Calculated properties

a-HfO$_2$ (6.7 OH/nm²), F atom (bonded to C, and to Hf of the surface) of intact adsorbed CF2, coverage 0.84 per nm² by r2SCAN on r2SCAN+rVV10 geometries (remark: one small patch, and a learned potential made the glass; partly dissociated, with a bond stretched by over 18%; at best metastable, as a reacted form is lower; a bond of the surface opens) → Bader charge of F (ground state) -0.65 e, Bader charge of F (with the core hole, counting its charge) 0.02 e, adsorbate's gain of Bader electrons with the core hole (which overstates the charge transfer) 0.30